First-principles data

RPBE run on H-segregated Cu(111)/Ti(0001) coincidence interface, 1 solute per 0.66 nm², 4:3 surface unit cell match, twist angle 30°, Ti strain -0.6% and -0.6% (remark: not checked against measurements; an idealized interface, with no sites tried inside the Ti) finished: segregation energy at the most stable site, relative to an interstitial site in bulk Cu (negative = favorable segregation) = -0.87 eV
GGA-PBEsol run on N at the Σ13 (320)[001] symmetric tilt grain boundary in fcc Cu, one solute atom per 0.69 nm² (remark: the same calculation in r2SCAN missed its lab check) finished: segregation energy at the most stable site, relative to an interstitial site in bulk Cu (negative = favorable segregation) = -0.79 eV
r2SCAN meta-GGA run on H at the coincidence interface of Cu(111) with O-terminated α-quartz SiO2(0001), substituting on the most compressed Cu site, one solute atom per 0.66 nm², matched at 4:1 surface cells, rotated by 0°, SiO2 strained by 2.8% and 2.8% (remark: not checked against measurements; an idealized interface, with no sites tried inside the SiO2; the solute relaxes over 1 Å off that site) finished: E_seg relative to an interstitial site in bulk Cu (negative if bound) = 0.78 eV
r2SCAN meta-GGA run on carbon at the coincidence interface joining the (111) face of copper to the tantalum-terminated (0001) face of trigonal Ta2N, substituting for Cu 0.2 Å from the interface plane, one solute atom per 0.72 nm², matched at 13:9 surface cells, rotated by 13.9°, Ta2N strained by -1.2% and -1.2% (remark: not checked against measurements; an idealized interface, with no sites tried inside the Ta2N; the solute relaxes over 1 Å off that site) finished: E_seg relative to an interstitial site in bulk Cu (negative if bound) = -1.41 eV